{"compound": "Co3Cu2Al2", "space_group": "R3m", "system": "Ir_Co (site 1 of 3), dopant: Ir, 8.33%", "method": "PBEsol", "DOS near EF (about ±0.4 eV) [states/eV per atom]": 0.836, "near-EF spin polarization [%]": -40.29, "net spin magnetisation per cell [μB]": 15.62, "largest local magnetic moment (spin contribution) [μB]": 1.781}
{"compound": "TaNbC2", "space_group": "P-1", "system": "neutral V_C (site 3 of 5), supercell size: 32 atoms", "method": "r2SCAN", "DOS near EF (about ±0.4 eV) [states/eV per atom]": 0.347}